DFT results

iridium nickel silicide (Ir4NiSi2) [R-3m], +4.5% biaxial strain parallel to (0001) by r²SCAN → strain perpendicular to the (0001) plane -3.126 %
Mg2Zn3S4Te [R3m], -1.5% biaxial strain parallel to (0001) by HSE → strain perpendicular to the (0001) plane 0.924 %
Ag2TlBiCl6 [R3], +3% biaxial strain in the (0001) plane by r²SCAN → strain perpendicular to the (0001) plane -4.543 %
LaY2NC2 [P-3m1], -1% biaxial strain parallel to (0001) by r²SCAN → strain perpendicular to the (0001) plane 0.646 %